Ag2ZnGeS2Te2 in Fmm2 by r2SCAN → density 5.412 g/cc, average distance from each atom to its closest neighbor 2.442 angstrom, cell parameter a 7.915 angstrom, cell parameter along the b axis 8.431 angstrom, c lattice constant 12.38 angstrom, average of the 4 shortest interatomic distances from the Ge site 2.440 angstrom
BAl$_2$P$_2$Sb in P3m1 by SCAN → calculated energy gap 1.03 eV
Zr$_2$Si in I4/mcm, -1.6% biaxial strain in the (001) plane by r2SCAN (remark: without LO-TO splitting) → ω$_{max}$(Γ) 354 1/cm
Sr4ZnIn in P4/mmm by MS0 → calculated energy gap 0.00 eV